Simulation summary

Task: estimate the r²SCAN+rVV10 result for anatase TiO2 with 1 La for Ti and 1 interstitial Li in 16 formula units (lowest arrangement found, stress-free) (remark: this method missed its lab check; the rutile cell is partly reconstructed; the rutile cell can't hold a distortion that may lower it; these methods wrongly put other TiO2 phases below rutile).
Answer: total energy with respect to the rutile phase -22.1 meV per formula unit

Task: estimate the LDA result for anatase TiO2 with 1 In for Ti and 1 interstitial H in 16 formula units (lowest arrangement found, stress-free) (remark: the same calculation in r2SCAN+rVV10 missed its lab check; the rutile cell can't hold a distortion that may lower it; these methods wrongly put other TiO2 phases below rutile).
Answer: total energy with respect to the rutile phase -7.7 meV per formula unit

Task: estimate the LDA result for α-PbO2-type TiO2 with 1 Y and 1 Sb both substituting for Ti per 16 formula units (lowest-energy config. found, stress σ = 0) (remark: the same calculation in r2SCAN+rVV10 missed its lab check; the rutile cell can't hold a distortion that may lower it; these methods wrongly put other TiO2 phases below rutile; the α-PbO2-type cell's phonons weren't tested).
Answer: total energy with respect to the rutile phase -50.0 meV per formula unit